formula	system	theory	remark	result
α-cristobalite SiO2(101) with 4.9 single silanols per nm²	band of the bend of OH bonded to Si (mixed with the Si-O stretch of OH bonded to Si; bend of OH bonded to Hf and Si; the higher in wavenumber of 2 such; one mode per cell) at the reacting site after the step Hf-O-H* + AlMe3 → Hf-O-AlMe2* + CH4 (earlier: HfCl4 binds at O-H and loses Cl as HCl, then H2O replaces the grafted group's Cl with OH, releasing HCl (three times)), 1.6 nm² cell	DFT-PBEsol	such values missed their lab check in r2SCAN+rVV10; the product may have lower forms	harmonic wavenumber 1069 cm^-1
amorphous InGaZnO4 with 6.9 OH per nm²	band of the Ga-O stretch of OH bonded to Ga (mixed with the bend of OH bonded to two Zn; the lower in wavenumber of 2 such; 2 modes per cell) at the reacting site before the step O-H* + HfCl4 → O-HfCl3* + HCl, 1.2 nm² cell	rev-vdW-DF2	such values missed their lab check in r2SCAN+rVV10; one small patch, and a learned potential made the glass	intensity-weighted mean harmonic frequency 630 cm^-1
hexagonal La2O3	pair made of the H interstitial and the O self-interstitial, charge -1, at a 6-fold site of O, C2h symmetry, local vibrational mode: the 3rd highest of 5	RPBE at r2SCAN's lattice	the structure may be metastable in r2SCAN	harmonic mode frequency ω (70-site supercell, Brillouin zone sampled at one point) 1081 cm^-1
hydroxylated monoclinic HfO2(-111), with 2.3 terminal OH and 2.3 bridging OH per nm²	band of the Hf-O stretch of OH bonded to Hf (one mode per cell) at the reacting site before the step O-H* + O-MoO2Cl* → (O)2MoO2* + HCl (earlier: MoO2Cl2 binds at O-H and loses Cl as HCl), 1.3 nm² cell	rev-vdW-DF2	such values missed their lab check in r2SCAN+rVV10; other bonds also changed, which the equation doesn't show	harmonic wavenumber 524 cm^-1
Si(100)-(2×1), with one H on each dimer atom	band of the bend of CH bonded to two C (the 6th highest in wavenumber of 9 such; one mode per cell) at the reacting site after the step Si-H* + SiPh(OMe)3 → Si-SiPh(OMe)2* + MeOH, 1.2 nm² cell	rev-vdW-DF2	the product may have lower forms	harmonic wavenumber 905 cm^-1
β-Si3N4(10-10) (NH2: 4.5 nm⁻², NH: 4.5 nm⁻²)	band of the antisymmetric N-H stretch of hydrogen-bonded NH2 bonded to Si (2 modes per cell) at the reacting site before the step N-H* + SiMe3(NMe2) → N-SiMe3* + HNMe2, 1.3 nm² surface cell	HSE06-D3(BJ)	such values missed their lab check in r2SCAN+rVV10	intensity-weighted mean harmonic frequency 3583 cm^-1
clean Mo(110)	band of the antisymmetric deformation of CH3 bonded to N (the higher in wavenumber of 2 such; 2 modes per cell) at the reacting site before the step NMe2* → MeN=CH2* + H* (earlier: NMe2 is adsorbed alone), 1.1 nm² surface cell	DFT-PBEsol	such values missed their lab check in r2SCAN+rVV10	intensity-weighted mean harmonic frequency 1409 cm^-1